Computed values

Compound & Space group & System & Method & Remark & Result \\
\hline
RuRh$_3$Al$_4$ & No. 229 & - & r²SCAN & - & D(E) averaged from about 0.4 eV below to about 0.4 eV above E$_F$ 0.178 states/eV per atom; modulus of rigidity (Hill average) 127.4 GPa; polycrystalline Young's modulus (Hill) 320.0 GPa; RhAl–RuAl mixing energy (Pm-3m endmembers as reference) -56.32 meV atom⁻¹; Poisson's ratio from the Hill-averaged bulk and shear moduli 0.256; longitudinal wave velocity of the polycrystalline aggregate 6.896 km s⁻¹ \\
Fe2CoNi2 & I4mm & Al substituting for Fe (next to 8 Fe and 4 Ni), 10% Al & GGA-PBEsol & doubtful & D(E) averaged from about 0.4 eV below to about 0.4 eV above E$_F$ 1.144 states/eV per atom; spin polarization P close to the Fermi level -38.06 %; net spin magnetic moment per cell 34.24 μB \\
ZrSnS2Se2 & P2/m & Bi substituting for Se, 1 in 8 & PBE+D3(BJ) & - & D(E) averaged from about 0.4 eV below to about 0.4 eV above E$_F$ 0.248 states/eV per atom \\
Zr$_4$Co$_7$Ge$_6$ & No. 229 & Ti replacing Zr ($\mathrm{Ti_{Zr}}$), 1 out of 8 & GGA-PBE & - & D(E) averaged from about 0.4 eV below to about 0.4 eV above E$_F$ 0.557 states/eV per atom \\
Ti2WAl9 & P4/mmm & - & GGA-PBEsol & - & D(E) averaged from about 0.4 eV below to about 0.4 eV above E$_F$ 0.596 states/eV per atom \\
ZrTiH$_2$ & No. 47 & neutral Ti-site vacancy ($\mathrm{V_{Ti}}$), simulation box of 32 atoms & rev-vdW-DF2 & - & D(E) averaged from about 0.4 eV below to about 0.4 eV above E$_F$ 0.602 states/eV per atom \\
PtCuAl$_4$ & No. 97 & Cd replacing Al ($\mathrm{Cd_{Al}}$), 1 out of 16 & RPBE & - & D(E) averaged from about 0.4 eV below to about 0.4 eV above E$_F$ 0.372 states/eV per atom \\
rock-salt TiN & - & neutral N-site vacancy ($\mathrm{V_{N}}$), simulation box of 54 atoms & optB86b-vdW & - & D(E) averaged from about 0.4 eV below to about 0.4 eV above E$_F$ 0.414 states/eV per atom \\
TiNbB$_4$ & No. 191 & neutral C in an interstitial position ($\mathrm{C_{i}}$), simulation box of 24 atoms & GGA-PBEsol & - & D(E) averaged from about 0.4 eV below to about 0.4 eV above E$_F$ 0.246 states/eV per atom \\
Pd$_{11}$AuAl$_{18}$ & No. 157 & - & GGA-PBE & - & D(E) averaged from about 0.4 eV below to about 0.4 eV above E$_F$ 0.236 states/eV per atom \\
LaMnSi & No. 129 & neutral Si-site vacancy ($\mathrm{V_{Si}}$), simulation box of 24 atoms & GGA-PBE & - & D(E) averaged from about 0.4 eV below to about 0.4 eV above E$_F$ 0.939 states/eV per atom; spin polarization P close to the Fermi level -43.85 %; net spin magnetic moment per cell 16 μB; largest atomic spin magnetic moment 2.374 μB \\
MoReS2Te2 & Imm2 & P substituting for S (next to 1 Mo and 2 Re), 25% P & GGA-PBE & - & D(E) averaged from about 0.4 eV below to about 0.4 eV above E$_F$ 0.531 states/eV per atom \\
D022 NbAl$_3$ & - & - & GGA-PBE & - & D(E) averaged from about 0.4 eV below to about 0.4 eV above E$_F$ 0.151 states/eV per atom \\
Pt$_5$NiGe$_3$Si & No. 38 & As replacing Ge ($\mathrm{As_{Ge}}$) (7-fold site), 1 out of 9 & GGA-PBE & - & D(E) averaged from about 0.4 eV below to about 0.4 eV above E$_F$ 0.407 states/eV per atom \\
Si$_4$CGe$_3$ & No. 38 & P replacing Ge ($\mathrm{P_{Ge}}$) (site 2 of 2), 1 out of 12 & GGA-PBEsol & - & D(E) averaged from about 0.4 eV below to about 0.4 eV above E$_F$ 0.142 states/eV per atom \\
NbMoS$_4$ & No. 31 & - & GFN1-xTB (tight binding) & - & D(E) averaged from about 0.4 eV below to about 0.4 eV above E$_F$ 0.892 states/eV per atom; maximum phonon frequency at Γ (simulation cell) 344.1 cm-1 \\
ZrMoS4 & P-6m2 & As substituting for S (next to 3 Zr), 1 in 16 & r2SCAN+rVV10 & - & D(E) averaged from about 0.4 eV below to about 0.4 eV above E$_F$ 0.224 states/eV per atom \\
ordered HfS$_{0.5}$Se$_{0.5}$Te & P3m1, #156 & Cl-for-S substitution (ClS), 1 in 4 & optB88-vdW & - & D(E) averaged from about 0.4 eV below to about 0.4 eV above E$_F$ 0.425 states/eV per atom \\
Nb$_2$S$_3$Se & No. 156 & neutral Se on the S site ($\mathrm{Se_{S}}$) (site 1 of 3), simulation box of 24 atoms & PBE+D3(BJ) & doubtful & D(E) averaged from about 0.4 eV below to about 0.4 eV above E$_F$ 0.671 states/eV per atom \\
HfZr$_3$CN$_3$ & No. 47 & Mo replacing Hf ($\mathrm{Mo_{Hf}}$), 1 out of 4 & revPBE & - & D(E) averaged from about 0.4 eV below to about 0.4 eV above E$_F$ 0.270 states/eV per atom \\
MgSn$_2$O$_3$ & No. 67 & - & r2SCAN+D3(BJ) & - & D(E) averaged from about 0.4 eV below to about 0.4 eV above E$_F$ 0.050 states/eV per atom \\
fluorite-type PtAl$_2$ & No. 225 & neutral Pt-site vacancy ($\mathrm{V_{Pt}}$), simulation box of 48 atoms & LDA & - & D(E) averaged from about 0.4 eV below to about 0.4 eV above E$_F$ 0.377 states/eV per atom \\
NbW$_2$MoSe$_8$ & No. 187 & neutral Se on the W site ($\mathrm{Se_{W}}$), simulation box of 36 atoms & GFN1-xTB (tight binding) & - & D(E) averaged from about 0.4 eV below to about 0.4 eV above E$_F$ 0.394 states/eV per atom \\
RuCo$_2$Ni$_2$ & No. 166 & - & GGA-PBE & doubtful & D(E) averaged from about 0.4 eV below to about 0.4 eV above E$_F$ 1.329 states/eV per atom; largest atomic spin magnetic moment 1.768 μB \\
NiIr$_3$ & No. 221 & - & WC & - & D(E) averaged from about 0.4 eV below to about 0.4 eV above E$_F$ 1.420 states/eV per atom; spin polarization P close to the Fermi level -2.41 %; largest atomic spin magnetic moment 0.591 μB \\
LaSbRu$_2$O$_6$ & No. 146 & N replacing O ($\mathrm{N_{O}}$) (next to 2 Ru), 8.33% N-doped & GGA-PBE & doubtful: the average over energy may be far from the value at the Fermi level itself, and can even change the other way & D(E) averaged from about 0.4 eV below to about 0.4 eV above E$_F$ 0.374 states/eV per atom \\
Sr$_2$TiNbO$_6$ & No. 123 & As replacing O ($\mathrm{As_{O}}$) (next to 2 Ti), 16.7% As-doped & GGA-PBE & - & D(E) averaged from about 0.4 eV below to about 0.4 eV above E$_F$ 0.080 states/eV per atom \\
W$_3$Ag & No. 10 & - & GGA-PBE & - & D(E) averaged from about 0.4 eV below to about 0.4 eV above E$_F$ 0.639 states/eV per atom \\
Si$_2$CGe & No. 25 & neutral C on the Si site ($\mathrm{C_{Si}}$) (next to 2 Ge and 2 Si), simulation box of 32 atoms & GFN1-xTB (tight binding) & - & D(E) averaged from about 0.4 eV below to about 0.4 eV above E$_F$ 0.104 states/eV per atom \\
W$_2$Nb$_2$C$_3$ & No. 139 & - & r²SCAN & - & D(E) averaged from about 0.4 eV below to about 0.4 eV above E$_F$ 0.462 states/eV per atom \\
AuCuSb$_2$ & No. 164 & Pt replacing Cu ($\mathrm{Pt_{Cu}}$), 1 out of 9 & GGA-PBE & doubtful: the average over energy may be far from the value at the Fermi level itself, and can even change the other way & D(E) averaged from about 0.4 eV below to about 0.4 eV above E$_F$ 0.378 states/eV per atom \\
ZrN & No. 139 & neutral H in an interstitial position ($\mathrm{H_{i}}$), (001)-oriented, in-plane biaxial strain of -3%, supercell size 32 atoms & GGA-PBE & - & D(E) averaged from about 0.4 eV below to about 0.4 eV above E$_F$ 0.297 states/eV per atom \\